Calculated properties

r2SCAN gives tetragonal TiPdIn2 [P4/mmm, No. 123] a mean atomic volume of 18 Å3/atom.

r2SCAN gives orthorhombic ZrPd8Al2 [Immm, No. 71] a mean atomic volume of 15 Å3/atom.

r2SCAN+rVV10 gives Tl3PuS3 [P21/m] a mean atomic volume of 29 Å3/atom.

r2SCAN gives tetragonal Sr2Rh6P5 [I4/mmm, No. 139] a mean atomic volume of 17 Å3/atom.

r2SCAN predicts that hexagonal Ba5Ru2O9Br2 [P63/mmc, No. 194] has a mean atomic volume of 21 Å3/atom.

r2SCAN predicts that hexagonal YNi3B2 [P6/mmm, No. 191] has a mean atomic volume of 11 Å3/atom.

r2SCAN+rVV10 gives rhombohedral SrZrCl6 [R-3, No. 148] a mean atomic volume of 28 Å3/atom.

r2SCAN predicts that monoclinic MnPdRhSe4 [Cm, No. 8] has a mean atomic volume of 20 Å3/atom.